According to DFT (r2SCAN), BaPdP (P213, no. 198) has a V/N of 24.0 Å^3/atom.
According to r²SCAN+rVV10, BaAuScTe3 (P21/m, no. 11) has a rigidity modulus of 16.6 GPa, a Young's modulus (Y) of 43.6 GPa, a transverse contraction ratio of 0.31, a density of 6.89 g/cc, a hydrostatic bulk modulus of 35.7 GPa and an AU of 3.9.
According to r²SCAN+rVV10, Ba2USbSe6 (P21/c, no. 14) has an electron occupation of the 5p subshell per barium atom of 6.0, a centroid of the occupied Ba 5p PDOS (E_VBM = 0) of -12.75 eV, an electron occupation of the 6d subshell per uranium atom of 2.7, an electron occupation of the 5f subshell per uranium atom of 2.9, a centroid of the occupied U 5f PDOS (E_VBM = 0) of -1.05 eV and an electron occupation of the 5s subshell per antimony atom of 1.9.
According to DFT (r2SCAN), MgPd6Cu2 (P-3m1, no. 164) has an intensity reflection coefficient at 450 nm of 55 %, an intensity reflection coefficient at 550 nm of 60 %, an intensity reflection coefficient at 633 nm of 65 % and an intensity reflection coefficient at 650 nm of 65 %.
At the DFT (r2SCAN) level, the 189Os Mössbauer resonance in RaMnOsO6 (C2, no. 5) shows an Os isomer shift relative to a ¹⁸⁹Ir source of -0.97 mm/s.
At the DFT (r2SCAN) level, BaGeV2O8 (P-3, no. 147) shows an electron DOS effective mass of 4.5 m₀, a conduction band effective density of states Nc at 300 K of 2.4e+20 cm^-3, an energy separation between the two lowest conduction bands of 0.32 eV, a hole eff. mass of 3.1 m₀, a m*_DOS,h of 12 m₀ and a NV (300 K) of 1e+21 cm^-3.
At the r²SCAN+U level, CdMoO2(PO4) (P21/c) shows a Vzz at the Cd nucleus of 6.72 ×10²¹ V/m², an EFG asymmetry parameter η at the Cd site of 0.54, a Vzz at the Mo nucleus of -3.67 ×10²¹ V/m², an EFG asymmetry parameter η at the Mo site of 0.75, an unsigned quadrupole coupling constant (QCC) of Mo of 1.95 MHz and a frequency of the uppermost Mo NQR line of 0.539 MHz.
At the DFT (r2SCAN) level, Hf3Co2 (Immm, no. 71) shows an average Bader charge of Hf of 1.13 e and an average Bader charge of Co of -1.69 e.
At the DFT (r2SCAN) level, RhPdZnGa (P4mm, no. 99) shows a ΔEf of -0.63 eV/atom.
According to r²SCAN+U, SrCu(OH)4·H2O (P2/c, no. 13) has an electron occupation of the 3d subshell per copper atom of 9.2, a centroid of the occupied Cu 3d PDOS (E_VBM = 0) of -3.44 eV, an electron occupation of the 2p subshell per oxygen atom of 5.1, a centroid of the occupied O 2p PDOS (E_VBM = 0) of -3.38 eV, an electron occupation of the 1s subshell per hydrogen atom of 0.3 and a centroid of the occupied H 1s PDOS (E_VBM = 0) of -6.56 eV.
At the DFT (r2SCAN) level, KAu3Sn3 (Pmmn, no. 59) shows an intensity reflection coefficient at 450 nm of 64 %, an intensity reflection coefficient at 550 nm of 63 %, an intensity reflection coefficient at 633 nm of 66 % and an intensity reflection coefficient at 650 nm of 66 %.
At the r²SCAN+U level, CoTi3Sn2(PO4)6 (P1, no. 1) shows a size of the spin moment per cobalt atom with spin-orbit interaction included of 2.61 μB and a net spin magnetisation including spin-orbit coupling of 3.00 μB per formula unit.
According to DFT (r2SCAN), BaCaPdSi3 (Fmmm, no. 69) has an intensity reflection coefficient at 450 nm of 36 %, an intensity reflection coefficient at 550 nm of 35 %, an intensity reflection coefficient at 633 nm of 38 % and an intensity reflection coefficient at 650 nm of 39 %.
According to DFT (r2SCAN), Sr3MgSi2O8 (P-3m1, no. 164) has an electron effective mass m* of 0.43 m₀.
At the DFT (r2SCAN) level, Sr(AsF3)(AsF6)2 (P212121, no. 19) shows an electron effective mass m* of 3.20 m₀.
According to r²SCAN+rVV10, Ba2ZnSe3 (Pnma, no. 62) has a stiffness coefficient c11 of 60.6 GPa, a stiffness coefficient c12 of 31.6 GPa, a stiffness coefficient c13 of 29.0 GPa, a stiffness coefficient c22 of 75.8 GPa, a stiffness coefficient c23 of 23.5 GPa and a stiffness coefficient c33 of 77.3 GPa.